Simulation summary

Formula, Space group, System, measured, Method, Remark, Result
BeZn3O4, Cm, -, -, GGA-PBE, -, formation energy from the elements -1.68 eV/atom
wurtzite cadmium(II) telluride, P6_3mc, -, "CdTe (F-43m): shear modulus 13.9 GPa (polycrystal), Young's modulus 38 GPa (polycrystal, 298 K)", GGA-PBEsol, -, Hill-averaged shear modulus GH 13.60 GPa; aggregate Young's modulus Y (VRH) 36.90 GPa; single-crystal elastic constant C11 63.16 GPa; single-crystal elastic constant C12 37.01 GPa; single-crystal elastic constant C13 28.98 GPa
Sc3AlN4, R-3m, "uniaxially strained by +2% along [11-20], zero transverse strain", -, GGA-PBEsol, -, ΔE vs. the undeformed cell 5.335 meV/atom; uniaxial normal stress (compression negative) 8.293 GPa
Li2PbNP, P4/mmm, on the lattice of Li2PbNAs, -, GGA-PBE, -, single-crystal elastic constant C33 115.1 GPa; single-crystal elastic constant C44 21.68 GPa
HfCo2Si, P4/mmm, -0.5% uniaxial strain along [110], -, CHGNet 0.3.0 (machine-learned potential), doubtful: it relaxed to a cell whose proportions differ from the given one's by over 8%, average volume per atom 13.2 Å3/atom
Cd2FeClBr5, P3m1, at the lattice parameters of Mg2FeClBr5, -, rVV10, -, average nearest-neighbor distance 2.706 Å; average Cd-site bond length (6 nearest neighbors) 2.747 Å
Ca3TaCAs2, P-6m2, -, -, MACE-MPA-0 (machine-learned potential), -, formation energy from the elements -0.32 eV/atom
HfVO4, R-3m, -, -, TPSS, -, calculated band-gap energy 0.00 eV
TaNbAs2O10, Pm, -, -, GGA-PBE, -, average As-site bond length (5 nearest neighbors) 1.854 Å
Ga4As2N3Sb3, Cm, -, -, rSCAN, doubtful, DOS within ~0.4 eV of EF 0.214 states/eV per atom
zinc telluride, -, under biaxial strain of +0.5% in the (110) plane, "unstrained ZnTe (cubic, F-43m): band gap 2.26 eV (300 K)", GLLB-SC, -, calculated band-gap energy 2.01 eV
Nb3WS4Se4, -, sheet, -, GGA-PBE, -, DOS within ~0.2 eV of EF 0.605 states/eV per atom
TiPtS2Se2, P2/m, at the lattice parameters of ZrPtS2Se2, -, HSE, -, calculated band-gap energy 0.70 eV
HfTi3, P4/mmm, +4.5% shear strain between [110] and [001], -, GGA-PBEsol, -, DOS within ~0.2 eV of EF 1.782 states/eV per atom
TiV2W3N6, Imm2, under uniaxial strain of -1.5% in the [001] direction, -, r²SCAN, -, a-axis length 5.528 Å; lattice parameter b 8.528 Å; cell length c 4.823 Å; density 11.47 g/cm3; average nearest-neighbor distance 2.113 Å; minimum first-shell coordination distance d_min of W 2.121 Å
K6MnTe4, P63mc, spins alternating (0001) planes, -, GGA-PBEsol, -, maximum local spin moment 4.143 μB; energy difference ΔE with respect to the ferromagnetically initialised state -3.54 meV per Mn atom